DFT results

GGA-PBEsol gives CrPt3 [I4/mmm] (spins alternating (100) planes) a density of 18.40 g cm⁻³ and an average nearest-neighbour interatomic distance of 2.716 Å.
r2SCAN+SOC predicts that Zr4WGe3 [I4/mcm] has a density of states within about 0.4 eV of the Fermi energy of 0.525 states/eV per atom.
HSE predicts that HfGeN2O [I4mm] has a ΔH_f of -1.27 eV atom⁻¹.
rev-vdW-DF2 predicts that Ag4SF2 [I4/mmm] has a ΔH_f of -0.58 eV atom⁻¹.
PET-OMat-S (machine-learned potential) predicts that MnAuNiAl [Pmmm] (remark: not the ground state) has an incompressibility of 115 GPa.
r2SCAN+D3(BJ) predicts that TiPtSe2Te2 [P3m1] (+1.5% uniaxial strain along [1-100]) has an average volume per atom of 24.6 Å^3/atom.
DFT-LDA gives Zn2Hg2S3Te [Pmmm] a density of states within about 0.2 eV of the Fermi energy of 0.294 states/eV per atom.
GGA-PBEsol predicts that Ba3SSe2 [P-3m1] (+2% biaxial strain in the (11-20) plane, other dimensions held) has a computed smallest direct gap of 2.050 eV.
MACE-MPA-0 (machine-learned potential) predicts that IrAlO4 [Pmmn] has a S-wave velocity of the polycrystalline material of 3.328 km s⁻¹ and a θ_D from elastic constants of 512.2 K.
r²SCAN predicts that La5As4Sb [I4/mmm] (+1.5% biaxial strain in the (001) plane, other dimensions held) has a density of states within about 0.2 eV of the Fermi energy of 0.045 states/eV per atom, an E(ε) − E(0) of 6.876 meV/atom and a ⟨σ_∥⟩ (tension positive) of 2.333 GPa.
HSE predicts that Rb2NaBi [P63/mmc] (on the lattice of K2NaBi) has an average nearest-neighbour interatomic distance of 3.510 Å and an avg. NN distance at the Rb site (11 neighbors) of 3.787 Å.
SG4 predicts that ZrTi3Si3Ge [Pm] has an average volume per atom of 15.5 Å^3/atom.
MACE-MPA-0 (machine-learned potential) predicts that TiIr2Al [Fm-3m] has an average volume per atom of 14.3 Å^3/atom.
evGW@r2SCAN predicts that LiNCO [R3m] has a computed smallest direct gap of 9.083 eV.
r2SCAN+SOC gives Pt2In [P63/mmc] (at 15 GPa) a density of states within about 0.2 eV of the Fermi energy of 0.277 states/eV per atom.
r²SCAN gives chalcopyrite magnesium germanium arsenide an average volume per atom of 24.6 Å^3/atom.
HSE06+D3(BJ) predicts that V2MoS8 [Cmm2] (at 1.5 GPa) has a density of states within about 0.4 eV of the Fermi energy of 0.207 states/eV per atom.
evGW@r2SCAN gives MgZnO2 [I-42d] (+1.5% biaxial strain in the (001) plane, other dimensions held) a computed band-gap energy of 4.91 eV. As measured, Mg0.5Zn0.5O (alloy) has a band gap of 4.5 eV (film, metastable solid solution).
PET-OMat-S (machine-learned potential) predicts that MgZrCu [P4/nmm] has a shear modulus (VRH average) of 38.17 GPa, an aggregate Young's modulus Y (VRH) of 95.94 GPa, an elastic modulus C11 of 116.3 GPa, an elastic modulus C12 of 38.96 GPa, an elastic modulus C13 of 46.46 GPa and an elastic modulus C33 of 95.94 GPa.
DFT-LDA gives PtC (platinum carbide) [R-3m] (remark: doubtful: it includes the strain energy of another functional's geometry) a ΔH_f of 1.10 eV atom⁻¹.
r²SCAN predicts that Hf2B3 [Cmcm] has a density of states within about 0.2 eV of the Fermi energy of 0.263 states/eV per atom.
r2SCAN+D3(BJ)-ATM+SOC gives Kr (krypton) [R-3m] an average volume per atom of 46.6 Å^3/atom.
HSEsol predicts that Rh3Ni3Ru2Al8 [P4/mmm] has a density of states within about 0.4 eV of the Fermi energy of 0.233 states/eV per atom.
MS-PBEl gives Ga5P2AsSb2 [I-4m2] (-2% biaxial strain in the (001) plane) a computed band-gap energy of 0.52 eV.